Simulation summary

* monoclinic NaMn(SO4)2 (No. 12): r2SCAN+U shifted to the HSE06 gap long-wavelength limit of the optical refractive index n_∞ 1.73, clamped-ion dielectric permittivity ε(∞) 2.99, refractive index n (λ = 589 nm) 1.78, zero-frequency electronic birefringence Δn(0) 0.132, Δn at 589 nm 0.176, Abbe number 13
* tetragonal Be2Am2SiO7 (No. 113): r2SCAN shifted to the HSE06 gap long-wavelength limit of the optical refractive index n_∞ 1.87, clamped-ion dielectric permittivity ε(∞) 3.50, refractive index n (λ = 589 nm) 1.91, zero-frequency electronic birefringence Δn(0) 0.068, Δn at 589 nm 0.088, Abbe number 28
* hexagonal KVCl3 (No. 194): r2SCAN+U+rVV10 shifted to the HSE06 gap long-wavelength limit of the optical refractive index n_∞ 1.75, clamped-ion dielectric permittivity ε(∞) 3.05, refractive index n (λ = 589 nm) 1.77, zero-frequency electronic birefringence Δn(0) 0.063, Δn at 589 nm 0.073, Abbe number 39
* Ba3Cr2H12 (P-3m1): r2SCAN shifted to the HSE06 gap long-wavelength limit of the optical refractive index n_∞ 1.88, clamped-ion dielectric permittivity ε(∞) 3.55, refractive index n (λ = 589 nm) 1.93, zero-frequency electronic birefringence Δn(0) 0.011, Δn at 589 nm 0.011, Abbe number 26
* triclinic PtC10N2H8Br2Cl2 (No. 2): r2SCAN+rVV10 shifted to the HSE06 gap long-wavelength limit of the optical refractive index n_∞ 1.92, clamped-ion dielectric permittivity ε(∞) 3.70, refractive index n (λ = 589 nm) 1.99, zero-frequency electronic birefringence Δn(0) 0.392, Δn at 589 nm 0.444, Abbe number 20
* monoclinic Rb3Ho2BiS6 (No. 12): r2SCAN+rVV10 shifted to the HSE06 gap long-wavelength limit of the optical refractive index n_∞ 2.31, clamped-ion dielectric permittivity ε(∞) 5.33, refractive index n (λ = 589 nm) 2.44, zero-frequency electronic birefringence Δn(0) 0.137, Δn at 589 nm 0.173, Abbe number 14
* orthorhombic Ba2Si2Te5 (No. 33): r2SCAN+rVV10 shifted to the HSE06 gap long-wavelength limit of the optical refractive index n_∞ 2.82, clamped-ion dielectric permittivity ε(∞) 7.96, refractive index n (λ = 589 nm) 3.31, zero-frequency electronic birefringence Δn(0) 0.050, Δn at 589 nm 0.224, direct absorption onset at α = 1 μm⁻¹ 2.19 eV
* SrCaCu2F8 (I-4): r2SCAN shifted to the HSE06 gap long-wavelength limit of the optical refractive index n_∞ 1.47, clamped-ion dielectric permittivity ε(∞) 2.17, refractive index n (λ = 589 nm) 1.48, zero-frequency electronic birefringence Δn(0) 0.042, Δn at 589 nm 0.045, Abbe number 80
* hexagonal Mg3BeAl8O16 (No. 186): r2SCAN shifted to the HSE06 gap long-wavelength limit of the optical refractive index n_∞ 1.67, clamped-ion dielectric permittivity ε(∞) 2.79, refractive index n (λ = 589 nm) 1.68, zero-frequency electronic birefringence Δn(0) 0.003, Δn at 589 nm 0.003, Abbe number 83 [experimental value: refractive index = 1.721 (taaffeite, at 589 nm, single value), size of the birefringence = 0.004 (taaffeite, single crystal, at 589 nm)]
* Cs3PmNb2O8 (P-3m1): r2SCAN shifted to the HSE06 gap long-wavelength limit of the optical refractive index n_∞ 1.80, clamped-ion dielectric permittivity ε(∞) 3.24, refractive index n (λ = 589 nm) 1.83, zero-frequency electronic birefringence Δn(0) 0.033, Δn at 589 nm 0.035, Abbe number 40
* monoclinic BaAgB3S6 (No. 9): r2SCAN shifted to the HSE06 gap long-wavelength limit of the optical refractive index n_∞ 2.15, clamped-ion dielectric permittivity ε(∞) 4.64, refractive index n (λ = 589 nm) 2.26, zero-frequency electronic birefringence Δn(0) 0.378, Δn at 589 nm 0.453, Abbe number 14
* orthorhombic Cs2ZrAg2Po4 (No. 21): r2SCAN+rVV10 shifted to the HSE06 gap long-wavelength limit of the optical refractive index n_∞ 2.66, clamped-ion dielectric permittivity ε(∞) 7.06, refractive index n (λ = 589 nm) 3.15, zero-frequency electronic birefringence Δn(0) 0.021, Δn at 589 nm 0.135, direct absorption onset at α = 1 μm⁻¹ 2.19 eV
* monoclinic CaPu(PO4)2 (No. 12): r2SCAN shifted to the HSE06 gap long-wavelength limit of the optical refractive index n_∞ 1.77, clamped-ion dielectric permittivity ε(∞) 3.13, refractive index n (λ = 589 nm) 1.81, zero-frequency electronic birefringence Δn(0) 0.058, Δn at 589 nm 0.058, Abbe number 25
* orthorhombic ordered K2ZnSn0.5Ge0.5 (No. 38): r2SCAN shifted to the HSE06 gap long-wavelength limit of the optical refractive index n_∞ 3.05, clamped-ion dielectric permittivity ε(∞) 9.30, refractive index n (λ = 589 nm) 4.45, zero-frequency electronic birefringence Δn(0) 0.609, Δn at 589 nm 1.515, direct absorption onset at α = 1 μm⁻¹ 1.05 eV
* triclinic SrVMoO6 (No. 1): r2SCAN+U shifted to the HSE06 gap long-wavelength limit of the optical refractive index n_∞ 2.11, clamped-ion dielectric permittivity ε(∞) 4.45, refractive index n (λ = 589 nm) 2.20, zero-frequency electronic birefringence Δn(0) 0.284, Δn at 589 nm 0.346, direct absorption onset at α = 1 μm⁻¹ 2.64 eV
* Gd3O4Cl (Cmcm): r2SCAN shifted to the HSE06 gap long-wavelength limit of the optical refractive index n_∞ 1.92, clamped-ion dielectric permittivity ε(∞) 3.67, refractive index n (λ = 589 nm) 1.95, zero-frequency electronic birefringence Δn(0) 0.013, Δn at 589 nm 0.015, Abbe number 42
* Cu9In11Se20 (I-4): r2SCAN+rVV10 shifted to the HSE06 gap long-wavelength limit of the optical refractive index n_∞ 3.60, clamped-ion dielectric permittivity ε(∞) 13.0, refractive index n (λ = 589 nm) 3.31, zero-frequency electronic birefringence Δn(0) 0.095, Δn at 589 nm 0.002, direct absorption onset at α = 1 μm⁻¹ 0.70 eV
* tetragonal Rb2NaAsCl6 (No. 87): r2SCAN+rVV10 shifted to the HSE06 gap long-wavelength limit of the optical refractive index n_∞ 1.87, clamped-ion dielectric permittivity ε(∞) 3.51, refractive index n (λ = 589 nm) 1.94, zero-frequency electronic birefringence Δn(0) 0.006, Δn at 589 nm 0.008, Abbe number 19
* monoclinic K2NaYCl6 (No. 14): r2SCAN+rVV10 shifted to the HSE06 gap long-wavelength limit of the optical refractive index n_∞ 1.64, clamped-ion dielectric permittivity ε(∞) 2.70, refractive index n (λ = 589 nm) 1.66, zero-frequency electronic birefringence Δn(0) 0.003, Δn at 589 nm 0.004, Abbe number 45
* RbVOF3 (Pbam): r2SCAN+U shifted to the HSE06 gap long-wavelength limit of the optical refractive index n_∞ 1.57, clamped-ion dielectric permittivity ε(∞) 2.46, refractive index n (λ = 589 nm) 1.59, zero-frequency electronic birefringence Δn(0) 0.229, Δn at 589 nm 0.244, Abbe number 50
* monoclinic NaGe2O2(AsO4) (No. 15): r2SCAN shifted to the HSE06 gap long-wavelength limit of the optical refractive index n_∞ 1.82, clamped-ion dielectric permittivity ε(∞) 3.33, refractive index n (λ = 589 nm) 1.86, zero-frequency electronic birefringence Δn(0) 0.131, Δn at 589 nm 0.145, Abbe number 35
* monoclinic PbGeI4 (No. 12): r2SCAN+rVV10 shifted to the HSE06 gap long-wavelength limit of the optical refractive index n_∞ 2.60, clamped-ion dielectric permittivity ε(∞) 6.74, refractive index n (λ = 589 nm) 2.84, zero-frequency electronic birefringence Δn(0) 0.087, Δn at 589 nm 0.126, direct absorption onset at α = 1 μm⁻¹ 2.97 eV
* TlF (P4/nmm): r2SCAN+rVV10 shifted to the HSE06 gap long-wavelength limit of the optical refractive index n_∞ 2.13, clamped-ion dielectric permittivity ε(∞) 4.56, refractive index n (λ = 589 nm) 2.23, zero-frequency electronic birefringence Δn(0) 0.039, Δn at 589 nm 0.057, Abbe number 15 [experimental value: TlF (Pbcm): refractive index = 2.055 (at 589 nm)]
* K4Ac3PuS8 (R-3m): r2SCAN+rVV10 shifted to the HSE06 gap long-wavelength limit of the optical refractive index n_∞ 2.00, clamped-ion dielectric permittivity ε(∞) 4.00, refractive index n (λ = 589 nm) 2.06, zero-frequency electronic birefringence Δn(0) 0.103, Δn at 589 nm 0.121, Abbe number 24